1. InAl₅Sb₆ (indium aluminum antimonide) in Pm: r²SCAN formation energy -0.25 eV/atom
2. intermetallic Ti₄Zr₂CoRh₅ in I4/mmm: MACE-MPA-0 (machine-learned potential) formation energy -0.71 eV/atom
3. intermetallic Ti₂Au₂Al₃Ga in Fmmm: r²SCAN formation energy -0.52 eV/atom
4. BeHgZn2S4 in R3m: vdW-DF2 (remark: doubtful: it includes the strain energy of another functional's geometry) formation energy -0.69 eV/atom